Simulation summary

formula & symmetry & case & functional & remark & result \\
\hline
CaSn2S5 & Pmmn & sheet, 3 layers & optB88-vdW & - & hole conductivity effective mass (directional harmonic mean) 0.727 m0 \\
BiSbSc2Te6 & Cm & - & TASK & - & hole conductivity effective mass (directional harmonic mean) 0.412 m0 \\
ordered SnS1.2Se0.8 & C2/m & - & r2SCAN+D3(BJ) & doubtful & hole conductivity effective mass (directional harmonic mean) 0.722 m0 \\
Se3Y2 & C2/c & - & mBEEF & doubtful & hole conductivity effective mass (directional harmonic mean) 0.579 m0 \\
AgAuSeSiSrTe3 & P1 & - & SG4 & - & hole conductivity effective mass (directional harmonic mean) 0.272 m0 \\
ordered In0.25Al0.25Ga0.5P0.5Sb0.5 & P1 & - & DFT-PBEsol & - & hole conductivity effective mass (directional harmonic mean) 0.150 m0; Voigt–Reuss–Hill shear modulus 34.92 GPa; VRH Young's modulus 88.47 GPa; Γ-point frequency of the computational cell's topmost phonon branch 407.7 cm-1; ΔE_mix vs. C2 InGa3P2Sb2 and C2 InAl3P2Sb2 1.003 meV atom⁻¹; isotropic Poisson ratio (VRH) 0.267 \\
AlNbO4 & I4_1md & - & DFT-PBEsol & - & hole conductivity effective mass (directional harmonic mean) 1.779 m0; Voigt–Reuss–Hill shear modulus 109.3 GPa; VRH Young's modulus 281.2 GPa; elastic tensor component C11 422.7 GPa; elastic tensor component C12 47.83 GPa \\
B1 MgTe & - & - & HSE12 & doubtful & hole conductivity effective mass (directional harmonic mean) 0.416 m0 \\
GaS2 & P-1 & sheet, 3 layers & rVV10 & - & hole conductivity effective mass (directional harmonic mean) 3.422 m0 \\
RbS4TlY2 & P-6m2 & - & DFT-PBEsol & - & hole conductivity effective mass (directional harmonic mean) 0.851 m0; Voigt–Reuss–Hill shear modulus 27.64 GPa; VRH Young's modulus 69.69 GPa; elastic tensor component C11 86.46 GPa; elastic tensor component C12 30.10 GPa \\
GeLiLuNi & F-43m & - & DFT (LDA) & - & hole conductivity effective mass (directional harmonic mean) 0.291 m0 \\
Pb4SSeTe2 & C2/m & - & DFT-r2SCAN & doubtful & hole conductivity effective mass (directional harmonic mean) 0.136 m0 \\
In2S3 & Cm & 2D sheet, 3L & TPSS & - & hole conductivity effective mass (directional harmonic mean) 0.810 m0 \\
RbLiGeF6 & P312 & - & DFT (LDA) & doubtful & hole conductivity effective mass (directional harmonic mean) 6.512 m0 \\
Ag2BiCa4S8Sb & C2/m & - & DFT-r2SCAN & - & hole conductivity effective mass (directional harmonic mean) 0.584 m0 \\
BeCdHgTe4Zn & I-4 & - & DFT-HSE06 & - & hole conductivity effective mass (directional harmonic mean) 0.229 m0; ΔE_mix vs. I-4 CdZn2HgTe4 and I-4 CdBe2HgTe4 2.051 meV atom⁻¹ \\
Cu4InGaAl2S8 & Amm2 & - & SCAN & - & hole conductivity effective mass (directional harmonic mean) 0.582 m0 \\
ordered Al0.75Ga0.25P0.25As0.5Sb0.25 & P1 & - & DFT-r2SCAN & - & hole conductivity effective mass (directional harmonic mean) 0.243 m0; ΔE_mix vs. I-4 Ga4PAs2Sb and I-4 Al4PAs2Sb 2.681 meV atom⁻¹ \\
Bi2SbScTe6 & Pm & - & MGGAC & - & hole conductivity effective mass (directional harmonic mean) 0.265 m0 \\
Al4GaP2As3 & Cm & - & r2SCAN+D3(BJ) & - & hole conductivity effective mass (directional harmonic mean) 0.370 m0 \\
AgCl4CoCs2I2 & C2/m & - & DFT-PBEsol & doubtful & hole conductivity effective mass (directional harmonic mean) 4.657 m0 \\
Li4Sr4Bi3Sb & I4mm & - & DFT-PBEsol & - & hole conductivity effective mass (directional harmonic mean) 0.184 m0; Voigt–Reuss–Hill shear modulus 23.17 GPa; VRH Young's modulus 56.29 GPa; Γ-point frequency of the computational cell's topmost phonon branch 346.6 cm-1; ΔE_mix vs. P4/nmm LiSrBi and P4/nmm LiSrSb 1.320 meV atom⁻¹; isotropic Poisson ratio (VRH) 0.214 \\
Br2CsIn & C2/c & - & mTASK & - & hole conductivity effective mass (directional harmonic mean) 0.869 m0 \\
ClCoF & P2_1/m & 2D sheet, 2L & r2SCAN+rVV10 & - & hole conductivity effective mass (directional harmonic mean) 5.274 m0; maximum spin magnetic moment on a single atom 2.633 μB \\